The (11-20) surface plane of rhombohedral magnesium mercury zinc telluride (MgHg2ZnTe4) (R3m, #160) (film 11.3 angstroms in thickness) was studied in HSE06, where its calculated smallest direct gap equals 1.648 eV. The (010) surface of Pb3SnS4 (P21/m) (10.3 Å film) was studied in r2SCAN, where its calculated smallest direct gap equals 1.073 eV. triclinic lithium cadmium borate(0 0 1) surface (P-1, #2) (film 5.5 angstroms in thickness) was studied in HISS+SOC, where its calculated smallest direct gap equals 5.810 eV. A sheet of Hf3S2SeTe3 (R3) (2 layers) was studied in HSEsol, where its calculated smallest direct gap equals 1.188 eV. The (010) surface of BiAs3Se6 (P21/m) (7.7 Å film) was studied in PBEsol, where its calculated smallest direct gap equals 0.735 eV. Within r2SCAN+D3(BJ)-ATM, monoclinic YSeO3F(0 1 0) surface (P21/m, #11) (film 10.5 angstroms in thickness) is found to have a calculated smallest direct gap of 4.232 eV. The (110) surface of LiScAuAl (F-43m) (4.5 Å film) was studied in HSE06 (remark: doubtful: the gap is so narrow that the bands may be crossed or inverted), where its calculated smallest direct gap equals 0.194 eV. Within HISS, tetragonal ordered In0.8Al0.2Sb (I-4m2, #119) is found to have a calculated smallest direct gap of 0.969 eV. rhombohedral ordered Ga0.8Al0.2P(11-20) surface (R3m, #160) (film 7.7 angstroms in thickness) was studied in HSEsol, where its calculated smallest direct gap equals 2.301 eV. Within rev-vdW-DF2, a sheet of RhPoAt (C2/m) (3 layers) is found to have a calculated smallest direct gap of 0.483 eV. Within HSE06, cubic intermetallic MgZrRhIn (F-43m, #216) is found to have a calculated smallest direct gap of 1.589 eV and a hole mass (harmonic mean over directions) of 0.707 m_e. Within r2SCAN, rhombohedral silver gallium telluride(11-20) surface (R3m, #160) (film 8.9 angstroms in thickness) is found to have a calculated smallest direct gap of 0.962 eV. When bulk AgGaTe2 (chalcopyrite, I-42d) is measured, the band gap is 1.32 eV (direct).